formula & theory & remark & result \\
\hline
Mo/N-terminated β-Mo$_{2}$N(001) with adsorbed MoNI & rev-vdW-DF2 & this method missed its lab check & E$_{f}$ (vs. Mo(s), HI(g), NH$_{3}$(g), H$_{2}$(g)) -1.46 eV \\
SiH$_{3}$SiH/C54-TiSi$_{2}$(131) (Si/Ti-terminated, axis convention a < b < c) & optB88-vdW//rev-vdW-DF2 & the same calculation in rev-vdW-DF2 missed its lab check; an adsorbate has partly split & E$_{f}$ (vs. SiH$_{4}$(g), H$_{2}$(g)) -1.53 eV \\